Calculated properties

reactant complex of the gas-phase abstraction Rh(EtCp)(cod) + H → Rh(cyclo[C(CHCH3)CHCHCHCH])(cod) + H2, doublet; cod: 1,5-cyclooctadiene by PW6B95-D3(BJ)//ωB97X-D3(BJ) (remark: not checked against measurements) => enthalpy at 298 K relative to the separated reactants -83.0 kJ/mol
product complex for the gas-phase ligand-exchange reaction ReF6 + Al(C2H5)3 → Re(C2H5)F5 + Al(C2H5)2F, doublet spin state by r²SCAN-D4//ωB97X-D3(BJ) (remark: not checked against measurements; strong spin-orbit coupling is left out) => enthalpy at 298 K relative to the separated reactants -220.8 kJ/mol